Au$_2$Cu$_3$Zn$_3$ in Pmmm, neutral Au vacancy defect, supercell size: 32 atoms, reference: pure elements; SevenNet-l3i5 (machine-learned potential); formation energy 1.0 eV
ordered Hg$_{0.4}$Zn$_{0.6}$S in Imm2, (100)-oriented surface, film thickness 5.9 Å; PBEsol; ionization potential 5.9 eV
ThCoSb in F$\bar{4}$3m, neutral Th vacancy defect, 48-site supercell; HSE06 (remark: doubtful); calculated widest gap near the Fermi level 0.476 eV
Sc$_2$As in P4/nmm, (001)-oriented surface, film thickness 14.8 Å; vdW-DF-cx; density of states within about 0.2 eV of the Fermi level 0.942 states/eV per atom
PdNi2Sn4 in C2/m; BEEF-vdW; calculated band gap 0.0 eV
BaCu$_2$Se$_2$ in P$\bar{3}$m1, (11$\bar{2}$0)-oriented surface, film thickness 10.4 Å; PBEsol; ionization potential 3.4 eV
Rh$_7$Ge in Pmm2; r²SCAN; lattice constant a 4.376 Å; lattice constant b 5.424 Å; lattice constant c 4.666 Å; density 11.89 g/cm³; mean distance to the nearest neighbour 2.670 Å; mean distance from Ge to its 12 nearest neighbours 2.702 Å
Sb$_6$SeTe$_8$, sheet; HSE06; electron affinity 4.3 eV